Simulation summary

DFT (r2SCAN) gives PbSi4C3Ge2 (space group Cm, no. 8) a ⟨d⟩ from the Pb site to its 2 NNs of 2.276 Å.